First-principles data

compound & system & method & remark & result \\
\hline
Si(CH$_{3}$)(OH)$_{2}$–OSi(OH)$_{3}$ + F⁻(aq) (Si–O cleavage, low-k OSG cluster model) & explicit solvation by 3 further H2O, 1 mol dm⁻³ etchant, by an associative mechanism & LC-ωPBE-D3(BJ)/SMD//B3LYP-D4 & this method missed its lab check & Gibbs energy of activation at 25 °C taken as the largest increase from the reactants or any preceding minimum 70.6 kJ mol⁻¹; common logarithm of the transition-state theory (TST) rate per bond per second in 1 molar etchant at 25 °C 0.4 \\
free-standing (111) slab of polar orthorhombic (Pca21) ZrO$_{2}$ with 8 cation layers & polar c axis, bare surfaces & r2SCAN+rVV10 & this method missed its lab check & expansion (+) or contraction (−) of the 7–8 cation layer spacing relative to bulk (numbering starts at the face the polarization points toward) 0.0 % \\
a-InGaZnO$_{4}$ obtained at a quenching rate of 3 K ps⁻¹ & Ga atom (bonded to 5 O; 3.42 Å from the defect) at an O vacancy (charge 0; the missing O was bonded to 1 In, 1 Ga and 2 Zn; nearest metals Zn at 1.7 Å, Ga at 1.8 Å, Zn at 2.3 Å, In at 2.4 Å and Zn at 2.9 Å) & DFT (r2SCAN) & not checked against measurements; a learned potential made the glass; with the core hole its sign may differ & initial-state contribution to the Ga 1s binding energy shift from the average over Ga atoms in the defect-free film -0.09 eV; initial-state chemical shift of the Ga 1s XPS binding energy from the same atom's defect-free value -0.16 eV \\
uncovered ($\bar{1}$11) face of HfO$_{2}$ in the monoclinic phase & one impact of a neutral 25 eV Ne atom, incident along the normal, aimed at a point 0.1 Å from the highest Hf atom, on a line that passes 1.69 Å from O at the top and 0.10 Å from Hf 0.9 Å below the top, slab at 0 K, at the moment of the greatest force on the projectile & DFT (r2SCAN) & not checked against measurements; one trajectory, not a mean & potential energy U, with U = 0 for the slab at rest and the projectile infinitely far away 22.28 eV \\
one Sn atom on an ideal, vacancy-free InSe ML membrane (freestanding) & - & HSE06+rVV10 on r2SCAN+rVV10 geometries & the same calculation in r2SCAN+rVV10 missed its lab check & adsorption energy at the most stable site, relative to the isolated atom (positive = bound) 1.31 eV; transition-state energy for penetration relative to the free atom 0.10 eV \\
Rh(C$_{2}$H$_{4}$)(CO)$_{2}$ on the (111) surface of rhodium & - & optB88-vdW//rev-vdW-DF2 & the same calculation in rev-vdW-DF2 missed its lab check & formation energy relative to Rh(s), CH$_{4}$(g), H$_{2}$O(g) and H$_{2}$(g) 3.28 eV \\
the product complex of the gas-phase protolysis Rh(CH2CHCH2)3 + CH3CH(CH3)OH → Rh(CH3CH(CH3)O)(CH2CHCH2)2 + CH3CHCH2 & singlet & r2SCAN-D4//ωB97X-D3(BJ) & not checked against measurements & ΔH(298 K) relative to separated reactants 5.5 kJ mol⁻¹ \\
amorphous In-Zn oxide (In:Zn = 1:1) & O atom (bonded to 2 In and 2 Zn; 2.82 Å from the defect) at an O vacancy holding one H (charge -1; as H on metal; the missing O was bonded to 1 In and 3 Zn; nearest metals Zn at 1.8 Å, Zn at 2.1 Å, In at 2.2 Å, Zn at 2.4 Å and Zn at 3.3 Å) & DFT (r2SCAN) & such values missed their lab check; a learned potential made the glass; it may ionize in a larger cell; metals trap two of the electrons, and in HSE06 such forms are almost never as stable as charge +1 & ¹⁷O quadrupole coupling C_Q (eQV_zz/h) -2.66 MHz; asymmetry parameter η of the electric field gradient tensor 0.22 \\
ion-pair production in the gas phase (e + FeS$_{2}$ → FeS⁺ + S⁻ + e) & - & B2GP-PLYP-D3(BJ)//ωB97X-D3(BJ) & not checked against measurements; a ground state's spin is unsure & 0 K thermochemical threshold energy 8.48 eV \\
isolated As⁰–Se⁰ atom pair & lowest-energy state found, with respect to the isolated atoms & scalar-relativistic r2SCAN & not checked against measurements & potential energy of interaction with the atoms 1.2 Å apart 51.21 eV; potential energy of interaction with the atoms 1.3 Å apart 32.13 eV; potential energy of interaction with the atoms 1.4 Å apart 19.25 eV; potential energy of interaction with the atoms 1.5 Å apart 10.59 eV; potential energy of interaction with the atoms 1.6 Å apart 4.848 eV; potential energy of interaction with the atoms 1.8 Å apart -1.182 eV \\
gas-phase dissociation TiCl2(NMe2)⁺ → TiCl2 + NMe2⁺ & - & ωB97M-V//ωB97X-D3(BJ) & not checked against measurements; unsure, as CCSD(T) disagrees; a ground state's spin is unsure; the ion is taken intact, though it has a lower isomer & ΔE of dissociation at 0 K 4.39 eV \\
amorphous Al2O3 on amorphous InGa3Zn2O8 & O atom (bonded to 2 Ga at 1.85 to 1.89 Å and 1 Zn at 2.07 Å; 1.0 Å into the amorphous InGa3Zn2O8 from the interface) in a stack & PBEsol ΔSCF on HSE06 geometries & atoms' shifts narrowly missed their lab check; one small model of the interface & core-level shift (CLS) of O 1s from its mean binding energy at interior sites of the amorphous InGa$_{3}$Zn$_{2}$O$_{8}$ -0.17 eV; O 1s BE shift due to initial-state effects, relative to the average BE inside the a-InGa$_{3}$Zn$_{2}$O$_{8}$ layer -0.29 eV; electronic relaxation contribution to the O 1s BE shift from the average over interior oxygen atoms of the amorphous InGa$_{3}$Zn$_{2}$O$_{8}$ 0.12 eV \\
amorphous SiO2 with 4.1 OH per nm² & C atom (in C2F3O2; bonded to 2 O and C) of the adsorbed product of the step OH* + CF3COOH → O2CCF3* + H2O, coverage 0.69 per nm² & r2SCAN on r2SCAN+rVV10 geometries & one small patch, and a learned potential made the glass; the surface is metastable, as it has a lower form; the product may have lower forms & C Bader charge (ground state) 1.74 e \\
(111) CaF$_{2}$ surface & reaction Ca* + 2 F* + SiCl4(g) → Ca vacancy + CaFCl(g) + SiFCl3(g) at a top Ca atom (originally bonded to 7 F), A = 1.52 nm² per surface cell & r2SCAN+rVV10 & this method missed its lab check on which materials etch & total reaction energy per atom removed 5.75 eV \\
hexagonal molybdenum(IV) telluride & O$_{\mathrm{Te}}$ & DD-RSH-CAM & this charge state isn't settled & nearest-neighbour distance d$_{NN}$ of O (neighbour: Mo), charge -1 2.03 angstrom; oxygen displacement from the lattice site in the -1 charge state 0.84 angstrom \\
gaseous SiH3(iPr-amd) & name: (N,N'-diisopropylacetamidinato)silane & ωB97M-V//ωB97X-D3(BJ) & - & cation relaxation energy (E$_{rearranged}$ − E$_{neutral}$ geometry) -0.96 eV \\
gaseous GeH2(iBu) & name: dihydrido(isobutyl)germanium & ωB97M-V without VV10//ωB97X-D3(BJ) & not checked against measurements & mean static electronic polarizability ⟨α⟩ 13.0 Å^3 \\
CdI2-type hafnium(IV) sulfide & Sb$_{\mathrm{Hf}}$ & hybrid DFT (HSE06) & this charge state isn't settled & nearest-neighbour distance d$_{NN}$ of Sb (neighbour: S), charge +1 2.50 angstrom; antimony displacement from the lattice site in the +1 charge state 0.00 angstrom; nearest-neighbour distance d$_{NN}$ of Sb (neighbour: S), charge -1 2.62 angstrom; antimony displacement from the lattice site in the -1 charge state 0.01 angstrom \\
non-crystalline In–Ga–Zn oxide with [In]:[Ga]:[Zn] = 5:1:6 & Zn atom (with a share of the trapped electrons; neighbours O at 1.98, 1.98 and 1.99 Å; nearest metal In at 2.61 Å; 4.49 Å from the defect) at an O vacancy holding one H (charge -1; as H on metal; the missing O was bonded to 1 In, 1 Ga and 1 Zn; nearest metals Ga at 1.6 Å, In at 2.2 Å, Zn at 2.9 Å, In at 3.3 Å and In at 3.5 Å) & DFT (r2SCAN) & such values missed their lab check; a learned potential made the glass; it may ionize in a larger cell; metals trap two of the electrons, and in HSE06 such forms are almost never as stable as charge +1; the sign means little, as η is near 1 & nuclear quadrupole coupling constant C_Q of ⁶⁷Zn -7.9 MHz; asymmetry parameter η of the electric field gradient tensor 0.67 \\
gas-phase dissociative ionization e⁻ + HfEtCl3 → HfEtCl2 + Cl⁺ + 2 e⁻ & - & B2GP-PLYP-D3(BJ)//ωB97X-D3(BJ) & not checked against measurements & 0 K thermochemical threshold energy 18.38 eV \\
cubic diindium trioxide & Sr$_{\mathrm{In}}$, In position of site symmetry S$_{6}$, defect charge -1, electron-phonon scattering not included & HSE06 (partly with r2SCAN force constants) + T-matrix and Boltzmann transport & the same calculation in r2SCAN missed its lab check on dopants that give free carriers; the defect's scattering is probably a little low & defect density required to reduce the lattice thermal conductivity by 10% at 300 K 1.5e+20 cm⁻³ \\
HF + bare TiN(111) (Ti-terminated) system & molecularly adsorbed at 1.08 per nm² & r2SCAN+rVV10 & the slab's magnetism is unchecked; the slab's magnetism is probably much exaggerated; at best metastable, as a reacted form is lower in r2SCAN+rVV10 & surface deformation energy 0.03 eV; adsorbate strain energy (distortion/interaction analysis) 0.18 eV; interaction energy of the strained adsorbate and surface in the distortion/interaction analysis -0.77 eV; change in nonlocal dispersion energy on adsorption -0.09 eV; adsorption ΔZPE -0.02 eV; highest harmonic wavenumber of the adsorbate 2416 cm-1 \\
reaction SiH$_{2}$CH$_{2}$CHCH$_{2}$* → CH$_{2}$CHCH$_{2}$* + SiH$_{2}$* on Si-terminated PtSi(011) (axes b < a < c) & - & harmonic transition-state theory on r2SCAN+rVV10//rev-vdW-DF2 & the same calculation in rev-vdW-DF2 missed its lab check on barriers & log10 k$_{f}$(200 °C) in s⁻¹ 4.3; log10 k$_{f}$(300 °C) in s⁻¹ 6.1; log10 k$_{f}$(400 °C) in s⁻¹ 7.3; log10 of the backward rate constant in site⁻¹ s⁻¹ at 300 °C and unit coverages 5.8 \\
surface-bound Co atom on Si-terminated CoSi$_{2}$(111) & - & rev-vdW-DF2 & - & total net Bader charge summed over the adsorbate atoms -0.28 e; Δφ on adsorption at 1.12 nm² per adsorbate -0.09 eV; highest harmonic vibrational frequency of the adsorbate 217 cm-1 \\